When interstitial W in 4H-SiC [P63mc] (4H polytype, neutral, 1e20 defects/cm³) is calculated with r2SCAN + T-matrix and Boltzmann transport (remark: this method missed its lab check), the lattice thermal conductivity at 300 K (perpendicular to c) is 102 W/(m K) and the lattice thermal conductivity at 300 K (along c) is 97.6 W/(m K).
We ran harmonic transition-state theory on rev-vdW-DF2 on SiCl2N(CH3)2(ads) → N(CH3)2(ads) + SiCl2(ads) on Mo3Si(110) with Si termination (remark: this method missed its lab check on barriers) and found that its log10 of the forward rate constant in s⁻¹ (200 °C) is 7.1, its log10 of the forward rate constant in s⁻¹ (300 °C) is 8.2, its log10 of the forward rate constant in s⁻¹ (400 °C) is 9.0 and its log10 of the backward rate constant in s⁻¹ (300 °C, per site at unit coverages) is 10.7.
We ran LAK ΔSCF on r2SCAN geometries on the O atom (of those within 4 Å) whose 1s level changes most at an O vacancy (charge +2) in amorphous InGaZnO4 with a low mass density of 5.53 g cm⁻³ (remark: not checked against measurements; a learned potential made the glass; without the cell's charged background, about 0.2 eV higher per unit of positive charge; some sites include a lasting rearrangement of the glass) and found that its core-level O 1s binding-energy shift (relative to its element's mean in the defect-free film, mean over the 4 sites where it's bonded to 1 In, 1 Ga and 2 Zn) is 0.45 eV.
When the (Te(Si) + Ga(Si)) complex in Si (charge +1, atom: Ga with 3 Si at 2.36 Å and 1 Te at 2.72 Å, part of the defect) is calculated with r2SCAN ΔSCF (remark: such values missed their lab check, which had only other elements; one k-point can split like atoms by about 0.3 eV), the core-level Ga 2p binding-energy shift (relative to Ga on Si's site at charge -1) is 1.24 eV, the initial-state part of the Ga 2p shift (relative to Ga on Si's site at charge -1) is 1.13 eV and the final-state (screening) part of the Ga 2p shift (relative to Ga on Si's site at charge -1) is 0.11 eV.